First-principles data

Formula & Case & Method & Remark & Isotropic ¹¹⁵In hyperfine coupling [MHz] & Principal ¹¹⁵In hyperfine value (smallest in size) [MHz] & Principal ¹¹⁵In hyperfine value (middle in size) [MHz] & Principal ¹¹⁵In hyperfine value (largest in size) [MHz] \\
\hline
amorphous InGaZnO4 cooled from the melt at 3 K/ps & In atom (neighbours O at 2.06, 2.11, 2.13, 2.20, 2.26 and 2.39 Å; nearest metal In at 3.07 Å; 5.12 Å from the defect) at an O vacancy (charge +1; the missing O was bonded to 1 In, 1 Ga and 2 Zn; nearest metals Ga at 1.8 Å, Zn at 2.1 Å, Zn at 2.5 Å, In at 2.6 Å and Ga at 3.5 Å) & HSE06 on r2SCAN geometries & not checked against measurements; a learned potential made the glass; it may ionize in a larger cell; this method's Ga and In couplings were 30 to 70% too small in two measured radicals; the isotropic part lacks core polarization; this form is never the stable one in HSE06 & 84.0 & 82.0 & 82.0 & 88.0 \\
amorphous phase of In-Ga-Zn-O with 1:2:1 cation stoichiometry & In atom (neighbours O at 2.09, 2.14, 2.14 and 2.14 Å; nearest metal Ga at 3.13 Å; 1.73 Å from the defect) with the most spin in its sphere at an O vacancy holding one H (charge 0; as H on metal; the missing O was bonded to 1 In and 2 Ga; nearest metals In at 1.7 Å, Ga at 1.8 Å, In at 2.7 Å, Ga at 2.8 Å and Ga at 3.3 Å) & LAK on r2SCAN geometries & not checked against measurements; a learned potential made the glass; it may ionize in a larger cell; the isotropic part lacks core polarization; this form is never the stable one in HSE06 & 2169 & 2104 & 2107 & 2297 \\
amorphous In-Zn mixed oxide with a molar In-to-Zn ratio of 2:1 & In atom (neighbours O at 2.02, 2.04, 2.29, 2.30 and 2.31 Å; nearest metal Zn at 3.11 Å; 5.12 Å from the defect) at an O vacancy holding one H (charge 0; as H on metal; the missing O was bonded to 3 In; nearest metals In at 1.7 Å, Zn at 2.4 Å, In at 2.5 Å, Zn at 2.5 Å and Zn at 3.2 Å) & HSE06 on r2SCAN geometries & not checked against measurements; a learned potential made the glass; the structure isn't a minimum in HSE06; it may ionize in a larger cell; this method's Ga and In couplings were 30 to 70% too small in two measured radicals; the isotropic part lacks core polarization; this form is never the stable one in HSE06 & 20.7 & 20.3 & 20.4 & 21.4 \\
amorphous phase of In-Ga-Zn-O with 5:1:6 cation stoichiometry & In atom (neighbours O at 2.07, 2.10, 2.14 and 2.14 Å; nearest metal Zn at 3.01 Å; 2.26 Å from the defect) at an O vacancy (charge +1; the missing O was bonded to 3 In and 1 Zn; nearest metals Zn at 1.8 Å, In at 2.3 Å, In at 2.5 Å, In at 2.8 Å and In at 2.9 Å) & r2SCAN & not checked against measurements; a learned potential made the glass; it may ionize in a larger cell; this method's Ga and In couplings were 30 to 70% too small in two measured radicals; the isotropic part lacks core polarization; this form is never the stable one in HSE06 & 1164 & 1124 & 1128 & 1239 \\
amorphous In-Ga-Zn oxide (In:Ga:Zn = 2:1:3) & In atom (neighbours O at 2.08, 2.13, 2.13, 2.15, 2.16 and 2.56 Å; nearest metal Zn at 2.99 Å; 4.53 Å from the defect) at an O vacancy holding one H (charge 0; as H on metal; the missing O was bonded to 1 In and 3 Zn; nearest metals Zn at 1.9 Å, Zn at 2.2 Å, In at 2.2 Å, Zn at 2.4 Å and Zn at 3.2 Å) & r2SCAN & not checked against measurements; a learned potential made the glass; it may ionize in a larger cell; this method's Ga and In couplings were 30 to 70% too small in two measured radicals; the isotropic part lacks core polarization; this form is never the stable one in HSE06 & 105 & 102 & 102 & 112 \\
amorphous phase of In-Ga-Zn-O with 3:2:1 cation stoichiometry & In atom (neighbours O at 2.05, 2.05, 2.10, 2.10 and 2.50 Å; nearest metal Ga at 3.00 Å; 3.97 Å from the defect) at an O vacancy (charge +1; the missing O was bonded to 3 In and 1 Ga; nearest metals Ga at 1.5 Å, In at 1.9 Å, In at 2.3 Å, In at 2.9 Å and Ga at 3.7 Å) & r2SCAN & not checked against measurements; a learned potential made the glass; this method's Ga and In couplings were 30 to 70% too small in two measured radicals; the isotropic part lacks core polarization; this form is never the stable one in HSE06 & 95.0 & 90.0 & 92.0 & 102 \\
amorphous In-Ga-Zn oxide (In:Ga:Zn = 2:1:1) & In atom (neighbours O at 2.13, 2.16, 2.17, 2.17 and 2.26 Å; nearest metal Zn at 2.91 Å; 2.03 Å from the defect) at an O vacancy (charge +1; the missing O was bonded to 1 In and 2 Ga; nearest metals Ga at 1.8 Å, In at 2.0 Å, Ga at 2.2 Å, Zn at 3.4 Å and In at 3.6 Å) & LAK on r2SCAN geometries & not checked against measurements; a learned potential made the glass; the isotropic part lacks core polarization; this form is never the stable one in HSE06 & 688 & 648 & 654 & 763 \\
amorphous phase of In-Ga-Zn-O with 2:1:2 cation stoichiometry & In atom (neighbours O at 2.14, 2.15, 2.17, 2.24 and 2.27 Å; nearest metal Zn at 3.13 Å; 4.27 Å from the defect) at interstitial H (charge 0; as H on metal; nearest metals Zn at 1.7 Å, Ga at 3.0 Å, Zn at 3.4 Å, In at 3.4 Å and In at 3.5 Å) & HSE06 on r2SCAN geometries & a learned potential made the glass; the structure isn't a minimum in HSE06; this method's Ga and In couplings were 30 to 70% too small in two measured radicals; the isotropic part lacks core polarization; this form is never the stable one in HSE06 & -17.9 & -15.4 & -19.0 & -19.5 \\
amorphous In-Zn mixed oxide with a molar In-to-Zn ratio of 1:3 & In atom (neighbours O at 2.14, 2.17, 2.17, 2.21 and 2.26 Å; nearest metal Zn at 3.14 Å; 2.0 Å from the defect) with the most spin in its sphere at an O vacancy (charge +1; the missing O was bonded to 2 In and 2 Zn; nearest metals In at 2.0 Å, Zn at 2.4 Å, In at 2.5 Å, Zn at 2.7 Å and Zn at 2.8 Å) & HSE06 on r2SCAN geometries & not checked against measurements; a learned potential made the glass; it may ionize in a larger cell; this method's Ga and In couplings were 30 to 70% too small in two measured radicals; the isotropic part lacks core polarization; this form is never the stable one in HSE06 & 2158 & 2095 & 2099 & 2280 \\
amorphous In-Ga mixed oxide with a molar In-to-Ga ratio of 1:2 & In atom (neighbours O at 2.08, 2.10, 2.11, 2.11 and 2.32 Å; nearest metal Ga at 3.02 Å; 2.17 Å from the defect) at an O vacancy (charge +1; the missing O was bonded to 4 In; nearest metals In at 2.2 Å, In at 2.3 Å, In at 2.3 Å, Ga at 3.3 Å and Ga at 3.6 Å) & r2SCAN & not checked against measurements; a learned potential made the glass; it may ionize in a larger cell; this method's Ga and In couplings were 30 to 70% too small in two measured radicals; the isotropic part lacks core polarization; this form is never the stable one in HSE06 & 385 & 379 & 381 & 396 \\
amorphous phase of In-Ga-Zn-O with 1:1:2 cation stoichiometry & In atom (neighbours O at 2.10, 2.13, 2.15, 2.16 and 2.18 Å; nearest metal Ga at 2.99 Å; 3.16 Å from the defect) at interstitial H (charge 0; as H on metal; nearest metals Zn at 1.7 Å, Zn at 1.7 Å, Ga at 2.7 Å, Zn at 3.1 Å and In at 3.2 Å) & r2SCAN & a learned potential made the glass; the structure isn't a minimum in HSE06; this method's Ga and In couplings were 30 to 70% too small in two measured radicals; the isotropic part lacks core polarization; this form is never the stable one in HSE06 & -50.5 & -49.7 & -50.5 & -51.5 \\
amorphous phase of In-Ga-Zn-O with 3:1:2 cation stoichiometry & In atom (neighbours O at 2.09, 2.12, 2.19, 2.19, 2.25 and 2.29 Å; nearest metal Ga at 2.77 Å; 2.64 Å from the defect) at interstitial H (charge 0; as H on metal; nearest metals Zn at 1.7 Å, In at 2.6 Å, In at 2.7 Å, Zn at 3.0 Å and Ga at 3.0 Å) & LAK on r2SCAN geometries & a learned potential made the glass; the structure isn't a minimum in HSE06; the isotropic part lacks core polarization; this form is never the stable one in HSE06 & -73.2 & -70.9 & -72.2 & -76.5 \\
amorphous phase of In-Ga-Zn-O with 1:4:1 cation stoichiometry & In atom (neighbours O at 2.07, 2.12, 2.14, 2.14 and 2.14 Å; nearest metal Ga at 3.29 Å; 4.64 Å from the defect) at an O vacancy (charge +1; the missing O was bonded to 3 Ga; nearest metals Ga at 1.6 Å, Ga at 1.8 Å, Ga at 2.4 Å, Ga at 3.6 Å and Ga at 3.7 Å) & HSE06 on r2SCAN geometries & not checked against measurements; a learned potential made the glass; this method's Ga and In couplings were 30 to 70% too small in two measured radicals; the isotropic part lacks core polarization; this form is never the stable one in HSE06 & 60.9 & 57.9 & 58.4 & 66.3 \\
amorphous In-Zn mixed oxide with a molar In-to-Zn ratio of 1:2 & In atom (neighbours O at 2.08, 2.09, 2.22 and 2.27 Å; nearest metal Zn at 2.97 Å; 1.92 Å from the defect) with the most spin in its sphere at an O vacancy holding one H (charge 0; as H on metal; the missing O was bonded to 1 In and 3 Zn; nearest metals In at 1.9 Å, Zn at 1.9 Å, In at 2.4 Å, In at 2.6 Å and Zn at 3.2 Å) & HSE06 on r2SCAN geometries & not checked against measurements; a learned potential made the glass; it may ionize in a larger cell; this method's Ga and In couplings were 30 to 70% too small in two measured radicals; the isotropic part lacks core polarization; this form is never the stable one in HSE06 & 1998 & 1942 & 1950 & 2102 \\
amorphous phase of In-Ga-Zn-O with 2:3:1 cation stoichiometry & In atom (neighbours O at 2.13, 2.16, 2.16 and 2.25 Å; nearest metal In at 3.29 Å; 2.28 Å from the defect) with the most spin in its sphere at an O vacancy (charge +1; the missing O was bonded to 2 In and 1 Ga; nearest metals In at 2.3 Å, In at 2.4 Å, Ga at 2.9 Å, In at 3.0 Å and Zn at 3.4 Å) & HSE06 on r2SCAN geometries & not checked against measurements; a learned potential made the glass; it may ionize in a larger cell; this method's Ga and In couplings were 30 to 70% too small in two measured radicals; the isotropic part lacks core polarization; this form is never the stable one in HSE06 & 6373 & 6311 & 6319 & 6487 \\
amorphous In-Ga mixed oxide with a molar In-to-Ga ratio of 1:1 & In atom (neighbours O at 2.04, 2.05, 2.10 and 2.28 Å; nearest metal Ga at 3.07 Å; 2.33 Å from the defect) at an O vacancy holding one H (charge 0; as H on metal; the missing O was bonded to 3 In and 1 Ga; nearest metals In at 1.6 Å, Ga at 2.2 Å, In at 2.3 Å, In at 3.3 Å and Ga at 3.6 Å) & HSE06 on r2SCAN geometries & not checked against measurements; a learned potential made the glass; this method's Ga and In couplings were 30 to 70% too small in two measured radicals; the isotropic part lacks core polarization; this form is never the stable one in HSE06 & 774 & 723 & 727 & 872 \\